compound, system, functional, remark, result
second transition state in the aqueous cleavage of the Si-Si bond of Si(OH)3-SiH2BH3⁻ (a cluster model of boron-doped silicon) by HF2⁻, "3 further explicit waters, etchant at 1 mol/L, associative path; at this point: Si-Si breaks and H transfer", ωB97M-V/SMD//B3LYP-D4, continuum solvation is poor at so high a charge, Si–Si(leaving group) Wiberg bond index 0.16; IAO atomic charge at the Si centre 1.93 e; IAO charge on the leaving Si -0.30 e
transition state in the aqueous oxidation of the Si-Si bond of SiH(SiH3)2-SiH3 (a cluster model of silicon) by H2O2, "no further explicit waters, etchant at 1 mol/L, one-step oxidation; at this point: 2 Si-O bonds form, Si-Si breaks and O-O breaks", ωB97M-V/SMD//B3LYP-D4, -, Si–Si(leaving group) Wiberg bond index 0.92; IAO atomic charge at the Si centre 0.00 e; IAO charge on the leaving Si 0.50 e; Wiberg bond order (WBO) of the forming silicon–oxygen bond 0.06
solute SiF₃-Si(OH)₃ in liquid H2O, before the bond indicated by the dash is attacked, ωB97M-V/SMD//B3LYP-D4, -, Si–Si(leaving group) Wiberg bond index 0.81; IAO atomic charge at the Si centre 1.60 e; IAO charge on the leaving Si 1.54 e; energy of the highest occupied molecular orbital -11.007 eV; LUMO level (possibly a diffuse orbital) 0.698 eV
"second transition structure for HO₂⁻ oxidation of the Si-Si bond in water, SiF₃-SiH₂SiH₃ cluster model of silicon", "3 further explicit waters, etchant at 1 mol/L, multistep oxidation; at this point: Si-O forms and 3 H transfers", ωB97M-V/SMD//B3LYP-D4, -, Si–Si(leaving group) Wiberg bond index 0.75; IAO atomic charge at the Si centre 1.66 e; IAO charge on the leaving Si 0.04 e; Wiberg bond order (WBO) of the forming silicon–oxygen bond 0.48
the transition state in the aqueous oxidation of the Si-Si bond of SiH2(OH)-SiH3 (a cluster model of silicon) by ClO⁻, "3 further explicit waters, etchant at 1 mol/L, one-step oxidation; at this point: 2 Si-O bonds form, Si-Si breaks and O-Cl breaks", ωB97M-V/SMD//B3LYP-D4, -, Si–Si(leaving group) Wiberg bond index 0.94; IAO atomic charge at the Si centre 0.86 e; IAO charge on the leaving Si 0.32 e; Wiberg bond order (WBO) of the forming silicon–oxygen bond 0.19
first transition state in the aqueous cleavage of the Si-Si bond of SiF3-Si(SiH3)2GeH3 (a cluster model of SiGe) by water, "3 further explicit waters, in pure water, associative path; at this point: Si-O forms and H transfer", ωB97M-V/SMD//B3LYP-D4, -, Si–Si(leaving group) Wiberg bond index 0.88; IAO atomic charge at the Si centre 1.70 e; IAO charge on the leaving Si -0.24 e; Wiberg bond order (WBO) of the forming silicon–oxygen bond 0.25
the second transition state in the aqueous cleavage of the Si-Si bond of Si(SiH3)F2-SiH3 (a cluster model of silicon) by F⁻, "2 further explicit waters, etchant at 1 mol/L, associative path; at this point: Si-O forms and Si-Si breaks", ωB97M-V/SMD//B3LYP-D4, -, Si–Si(leaving group) Wiberg bond index 0.08; IAO atomic charge at the Si centre 1.62 e; IAO charge on the leaving Si -0.28 e; Wiberg bond order (WBO) of the forming silicon–oxygen bond 0.08
"intermediate in the aqueous oxidation of the Si-Si bond of SiH(OH)-Si on an edge of a ten-atom cage cut from silicon and capped with H, as on a (100) face (a cluster model of silicon) by H2O2 with NH3", "3 further explicit waters, etchant at 1 mol/L, its parts already together, multistep oxidation; at this point: adduct", ωB97M-V/SMD//B3LYP-D4, -, Si–Si(leaving group) Wiberg bond index 0.86; IAO atomic charge at the Si centre 0.86 e; IAO charge on the leaving Si -0.03 e
second intermediate in the aqueous oxidation of the Si-Si bond of Si(OH)3-SiH2BH3⁻ (a cluster model of boron-doped silicon) by peracetic acid, "3 further explicit waters, etchant at 1 mol/L, multistep oxidation; at this point: adduct", ωB97M-V/SMD//B3LYP-D4, -, Si–Si(leaving group) Wiberg bond index 0.88; IAO atomic charge at the Si centre 1.44 e; IAO charge on the leaving Si 0.28 e
the first transition state in the aqueous cleavage of the Si-Si bond of SiH(OSiH3)2-SiH3 (a cluster model of silicon's native oxide) by water (helped by NH3), "3 further explicit waters, etchant at 1 mol/L, associative path; at this point: Si-O forms and H transfer", ωB97M-V/SMD//B3LYP-D4, -, Si–Si(leaving group) Wiberg bond index 0.92; IAO atomic charge at the Si centre 1.19 e; IAO charge on the leaving Si 0.30 e; Wiberg bond order (WBO) of the forming silicon–oxygen bond 0.33
the second transition state in the aqueous oxidation of the Si-Si bond of SiF3-SiH3 (a cluster model of silicon) by H2SO5, "3 further explicit waters, etchant at 1 mol/L, its parts already together, multistep oxidation; at this point: Si-O forms, Si-Si breaks, O-O breaks and H transfer", ωB97M-V/SMD//B3LYP-D4, -, Si–Si(leaving group) Wiberg bond index 0.71; IAO atomic charge at the Si centre 1.71 e; IAO charge on the leaving Si 0.35 e
"second transition state in the aqueous oxidation of the Si-Si bond of SiH(OH)-Si on an edge of a ten-atom cage cut from silicon and capped with H, as on a (100) face (a cluster model of silicon) by ClO⁻", "3 further explicit waters, etchant at 1 mol/L, multistep oxidation; at this point: Si-O forms, Si-Si breaks and O-Cl breaks", ωB97M-V/SMD//B3LYP-D4, -, Si–Si(leaving group) Wiberg bond index 0.74; IAO atomic charge at the Si centre 0.86 e; IAO charge on the leaving Si 0.00 e
the first transition state in the aqueous cleavage of the Si-Si bond of Si(OH)3-Si(OH)3 (a cluster model of silicon) by OH⁻, "3 further explicit waters, etchant at 1 mol/L, associative path; at this point: Si-O forms", ωB97M-V/SMD//B3LYP-D4, -, Si–Si(leaving group) Wiberg bond index 0.80; IAO atomic charge at the Si centre 1.41 e; IAO charge on the leaving Si 1.45 e; Wiberg bond order (WBO) of the forming silicon–oxygen bond 0.20
the second intermediate in the aqueous oxidation of the Si-Si bond of SiF3-SiF3 (a cluster model of silicon) by HO2⁻, "3 further explicit waters, etchant at 1 mol/L, multistep oxidation; at this point: adduct", ωB97M-V/SMD//B3LYP-D4, -, Si–Si(leaving group) Wiberg bond index 0.75; IAO atomic charge at the Si centre 1.61 e; IAO charge on the leaving Si 1.45 e
intermediate in the aqueous cleavage of the Si-Si bond of SiHF2-SiH3 (a cluster model of silicon) by HF with H3O⁺, "3 further explicit waters, etchant at 1 mol/L, its parts already together, associative path; at this point: adduct", ωB97M-V/SMD//B3LYP-D4, -, Si–Si(leaving group) Wiberg bond index 0.93; IAO atomic charge at the Si centre 1.32 e; IAO charge on the leaving Si 0.30 e
the second transition state in the aqueous oxidation of the Si-Si bond of SiF-Si across the dimer of a nine-atom cage cut from Si(100) and capped with H (a cluster model of silicon) by HO2⁻, "3 further explicit waters, etchant at 1 mol/L, multistep oxidation; at this point: Si-O forms, Si-Si breaks, O-O breaks and H transfer", ωB97M-V/SMD//B3LYP-D4, -, Si–Si(leaving group) Wiberg bond index 0.60; IAO atomic charge at the Si centre 0.88 e; IAO charge on the leaving Si -0.06 e
intermediate formed in water when H₂SO₅ oxidises the Si-Si bond of SiH₂F-SiH₃ (cluster model of Si), "3 further explicit waters, etchant at 1 mol/L, its parts already together, multistep oxidation; at this point: adduct", ωB97M-V/SMD//B3LYP-D4, -, "Si–Si(leaving group) Wiberg bond index 0.93; IAO atomic charge at the Si centre 0.92 e; IAO charge on the leaving Si 0.31 e; WBI(Si–O, new bond) 0.37"